Calculated properties

At the PET-OMat-S (machine-learned potential) level, ordered W₀.₅Mo₀.₅N (#194) shows a formation energy of -0.3 eV/atom.

According to optB88-vdW, WIr₃O₈ (#148) (remark: doubtful: it includes the strain energy of another functional's geometry) has a formation energy of -1.4 eV/atom.

At the PET-OMat-S (machine-learned potential) level, CsRbPt3S4 (Fmm2) shows a formation energy of -0.7 eV/atom.

According to r2SCAN, Zn₃Cd₅S₄Se₂Te₂ (#8) has a formation energy of -0.7 eV/atom.